Computed values

| compound | space group | case | theory | remark | result |
|---|---|---|---|---|---|
| IrSi | Pnma | Zn on Ir's site, rich limits set by the pure elements or spontaneous vacancies, ignoring other compounds | RPBE on r2SCAN geometries | not checked against measurements | heat of solution of bulk zinc at the Ir-rich limit 0.92 eV; heat of solution of bulk zinc at the Si-rich limit -0.41 eV |
| Mo interstitial in a-Ti37Al27C36 | - | largest interstitial voids as initial sites, relaxed, arithmetic mean over sites | DFT-r2SCAN | not checked against measurements; a learned potential made the glass; an estimate, as the glass settled further at some sites | insertion energy relative to bulk Mo 0.39 eV |
| Pt interstitial in a-Si3N4 | - | charge q = +1, EF − E_VBM = Eg/2, mean of the per-cell minimum-energy sites | PBEsol on r2SCAN geometries | not checked against measurements; a learned potential made the glass; the guest binds to a flaw of the glass in some cells | insertion energy relative to bulk Pt 2.41 eV; incorporation energy relative to an isolated Pt atom -4.01 eV |
| ZrB2 (zirconium diboride) | P6/mmm | Ca-on-Zr substitution | DFT-r2SCAN | not checked against measurements; may not be converged with the cell's size | heat of solution of calcium (references: bulk Ca and bulk Zr) 2.56 eV |
| RuSi (ruthenium monosilicide) | Pm-3m | Br interstitial, minimum-energy position, for HBr decomposing to dissolved Br and free H2 | RPBE on rescaled r2SCAN geometries | not checked against measurements; the small cell strains the interstitial, raising its energy | solution energy E_sol excluding zero-point energy 10.80 eV; solution energy E_sol with r²SCAN ZPE 10.81 eV |
| TiSi (titanium monosilicide) | Pnma | Cr interstitial | PBEsol on r2SCAN geometries | not checked against measurements | heat of solution of Cr from bulk chromium 3.92 eV |
| RhSi (rhodium silicide) | Pnma | P interstitial, energetically most favorable site, gaseous P2 as the P reservoir | RPBE on rescaled r2SCAN geometries | not checked against measurements; the lowest interstitial has a host atom off its site, which may take a high barrier to reach; in the undisturbed crystal it would dissolve less, bind to vacancies more strongly and perhaps move faster | solution energy E_sol excluding zero-point energy 1.87 eV; solution energy E_sol with r²SCAN ZPE 1.91 eV |